Task: estimate the hybrid DFT (HSE06) result for Sr on Hf's site next to interstitial Cu in monoclinic HfO2 (space group P21/c) (remark: the host may rearrange around Sr_Hf–Cu_i(-3)).
Answer: spin magnetic moment in the -3 charge state 0 Bohr magnetons